Simulation summary

rev-vdW-DF2 gives orthorhombic TaWN2 (Pmm2) a density of states N(E) averaged over approximately E_F ± 0.2 eV of 0.397 states/eV per atom and a mean Fermi velocity ⟨v_F⟩ of 5.098 10⁵ m/s.
LAK predicts that monoclinic TiTa7 (P2/m) has a density of states N(E) averaged over approximately E_F ± 0.2 eV of 1.341 states/eV per atom.
LAK predicts that hexagonal HfWN2 (P-6m2) has a density of states N(E) averaged over approximately E_F ± 0.2 eV of 0.391 states/eV per atom and a mean Fermi velocity ⟨v_F⟩ of 6.230 10⁵ m/s.
PBEsol gives orthorhombic HfTa2C3 (Immm) ((001) in-plane biaxial strain of +2.25%, no out-of-plane cell relaxation) a density of states N(E) averaged over approximately E_F ± 0.2 eV of 0.278 states/eV per atom, an E(ε) − E(0) of 26.05 meV per atom and an average in-plane stress (σ_xx + σ_yy)/2 (tensile > 0) of 15.59 GPa.
PBE gives Nb2MoN3 (P-6m2) a density of states N(E) averaged over approximately E_F ± 0.2 eV of 0.379 states/eV per atom.
AM05 gives CoTiF6 (Fm-3m) (remark: not the ground state) a density of states N(E) averaged over approximately E_F ± 0.2 eV of 0.815 states/eV per atom, a spin polarisation near the Fermi level of -100 % and a largest atomic spin magnetic moment of 2.717 μ_B.
PBEsol gives monoclinic K2FeCoSe4 (C2) (ε_biax = +1.2% in the (001) plane) a density of states N(E) averaged over approximately E_F ± 0.2 eV of 0.486 states/eV per atom, a spin polarisation near the Fermi level of 89.19 % and a largest atomic spin magnetic moment of 2.718 μ_B.
PW91 predicts that Fe2SSe (P4/nmm) (-1.5% biaxial strain in the (001) plane) (remark: doubtful) has a density of states N(E) averaged over approximately E_F ± 0.2 eV of 0.670 states/eV per atom.
PBE gives tetragonal RuNiSi4 (P4/mmm) ((110) in-plane biaxial strain of +3%, no out-of-plane cell relaxation) a density of states N(E) averaged over approximately E_F ± 0.2 eV of 0.362 states/eV per atom, an E(ε) − E(0) of 25.30 meV per atom and an average in-plane stress (σ_xx + σ_yy)/2 (tensile > 0) of 8.923 GPa.
rSCAN predicts that monoclinic TiIrPd2Si4 (Pm) has a density of states N(E) averaged over approximately E_F ± 0.2 eV of 0.251 states/eV per atom.
rev-vdW-DF2 gives WTiS2Te2 (P-6m2) a density of states N(E) averaged over approximately E_F ± 0.2 eV of 0.649 states/eV per atom.
r2SCAN gives cubic PbH2 (Fm-3m) (remark: doubtful) a density of states N(E) averaged over approximately E_F ± 0.2 eV of 0.116 states/eV per atom.
PBEsol predicts that orthorhombic Cu4GeSiSb4 (Amm2) has a density of states N(E) averaged over approximately E_F ± 0.2 eV of 0.452 states/eV per atom.
PBEsol gives tetragonal RuCoNiAl3 (P4mm) a density of states N(E) averaged over approximately E_F ± 0.2 eV of 0.414 states/eV per atom.
PBE predicts that a sheet of VSnSSe3 has a density of states N(E) averaged over approximately E_F ± 0.2 eV of 0.460 states/eV per atom, a spin polarisation near the Fermi level of 52.56 % and a largest atomic spin magnetic moment of 0.896 μ_B.
PBEsol predicts that hexagonal KGeAsBr2 (P-6m2) (under 1.5 GPa) has a density of states N(E) averaged over approximately E_F ± 0.2 eV of 1.196 states/eV per atom.